First-principles data

crystal; symmetry; case; method; result
AlInPAs; R3m, no. 160; (0001)-plane biaxial strain: +1%; PET-OMAD-S+D3(BJ) (machine-learned potential); "energy relative to the unstrained cell 2.177 meV/atom; mean in-plane stress, positive in tension 1.413 GPa"
wurtzite silicon carbide; -; -1.2% strain applied along the [1-100] axis; EDIP (force field); "energy relative to the unstrained cell 1.842 meV/atom; uniaxial stress, positive in tension -4.707 GPa"